First-principles data

## NbPd5Zn (space group P4/mmm)
HSE06 hybrid DFT results
formation enthalpy: -0.53 eV atom⁻¹

## LaAuCdSb2 (space group P3m1)
HSE06 hybrid DFT results
formation enthalpy: -0.73 eV atom⁻¹